ScNiGe3 in Cmmm, (131)-oriented surface; PET-MAD, on structures that it relaxed and DFT didn't (remark: on (131), S next to Sc, H to Ni and Sc); dissociation barrier of adsorbed H2S (MLIP, on MLIP-relaxed structures) 0.22 eV; H2S dissociation TS energy from a machine-learning potential on structures it optimized -0.60 eV